{"compound": "MgNi3", "space_group": "P-4m2, No. 115", "system": "neutral missing Ni atom (16-fold site), 24-atom supercell, Mg-rich conditions", "method": "HSE06", "remark": "doubtful: it includes the strain energy of another functional's geometry", "defect formation enthalpy ΔHf [eV]": 0.93}
{"compound": "LuNbN2", "space_group": "P63/mmc, No. 194", "system": "neutral missing Lu atom, supercell size: 32 atoms, reference: pure elements", "method": "PBEsol", "defect formation enthalpy ΔHf [eV]": 4.82}
{"compound": "MgZrRhIn", "space_group": "F-43m, No. 216", "system": "neutral antisite Mg on the Rh sublattice, supercell size: 32 atoms, reference: pure elements", "method": "r2SCAN", "defect formation enthalpy ΔHf [eV]": 3.63}
{"compound": "TiMoSeTe3", "space_group": "P3m1, No. 156", "system": "neutral missing Te atom (site 2 of 6), supercell size: 36 atoms, reference: pure elements", "method": "HSE06", "remark": "doubtful: it includes the strain energy of another functional's geometry", "defect formation enthalpy ΔHf [eV]": 0.27}
{"compound": "ScAgGa", "space_group": "P31m", "system": "neutral Sc-on-Ga antisite, 27-atom cell, from the pure elements", "method": "r2SCAN", "defect formation enthalpy ΔHf [eV]": 0.39}
{"compound": "Ru2NiCu", "space_group": "P4/mmm, No. 123", "system": "neutral antisite Ru on the Cu sublattice, supercell size: 36 atoms, reference: pure elements", "method": "PBEsol", "defect formation enthalpy ΔHf [eV]": -0.26}
{"compound": "NbW2Mo5", "space_group": "I4/mmm", "system": "neutral W-on-Nb antisite, 32-atom cell, from the pure elements", "method": "r2SCAN+SOC", "remark": "doubtful: it includes the strain energy of another functional's geometry", "defect formation enthalpy ΔHf [eV]": 0.45}
{"compound": "Au3Ag", "space_group": "Pmm2, No. 25", "system": "neutral antisite Au on the Ag sublattice, 32-atom supercell, Ag-rich conditions", "method": "MACE-MPA-0 (machine-learned potential)", "defect formation enthalpy ΔHf [eV]": 0.16}
{"compound": "La6BiAs3Te2", "space_group": "P-1", "system": "neutral As vacancy (site 1 of 2), 36-atom cell, from the pure elements", "method": "PBEsol", "defect formation enthalpy ΔHf [eV]": 3.84}
{"compound": "MnPt2Ag", "space_group": "P4/mmm", "system": "neutral Pt-on-Ag antisite, 32-atom cell, from the pure elements", "method": "PBEsol", "defect formation enthalpy ΔHf [eV]": -0.07}
{"compound": "AuSnSb", "space_group": "P3m1, No. 156", "system": "neutral missing Sb atom, supercell size: 27 atoms, reference: pure elements", "method": "r2SCAN", "defect formation enthalpy ΔHf [eV]": 0.80}
{"compound": "Ti4N2PSb", "space_group": "P-6m2, No. 187", "system": "neutral missing Sb atom, supercell size: 32 atoms, reference: pure elements", "method": "PBEsol", "defect formation enthalpy ΔHf [eV]": 1.03}
{"compound": "TaMn4Ga", "space_group": "F-43m", "system": "neutral Ga vacancy, 24-atom cell, from the pure elements", "method": "MS-PBEl", "remark": "doubtful: it includes the strain energy of another functional's geometry", "defect formation enthalpy ΔHf [eV]": 3.48}
{"compound": "In6GaP4As3", "space_group": "Cm", "system": "neutral Li interstitial, 28-atom cell, from the pure elements", "method": "PET-OMat-S (machine-learned potential)", "defect formation enthalpy ΔHf [eV]": -0.58}
{"compound": "Pt5Au4", "space_group": "I4/mmm, No. 139", "system": "neutral missing Pt atom (next to 6 Au and 6 Pt), 27-atom supercell, Pt-rich conditions", "method": "HSE06", "remark": "doubtful: it includes the strain energy of another functional's geometry", "defect formation enthalpy ΔHf [eV]": 0.94}
{"compound": "TiV2Co9", "space_group": "P4/mmm", "system": "neutral Co vacancy (site 1 of 4), 48-atom cell, from the pure elements", "method": "PBEsol", "defect formation enthalpy ΔHf [eV]": 2.17}